First-principles data

## a-SiO2 with a surface OH coverage of 4.1 per nm², reaction O-H* + Hf(NMe2)4 → O-Hf(NMe2)3* + HNMe2 (Hf(NMe2)4 = tetrakis(dimethylamido)hafnium) at a full inhibitor layer of CF3COOH (bound by CF3COOH + OH* → C2O2F3* + H2O; 3.4 per nm²), less one molecule per cell,, 1.45 nm² cell, gas at 10 Pa
transition-state theory on r2SCAN+rVV10 results
remark: not checked against measurements; from a constrained structure, not a true saddle; one patch of a glass that a learned potential made; the slab has a lower form; with estimated vibrations
log10(net TOF / s⁻¹) at 150 °C, without competing reactions: -1.4
log10(net TOF / s⁻¹) at 250 °C, without competing reactions: -2.2
log10(net TOF / s⁻¹) at 350 °C, without competing reactions: -2.7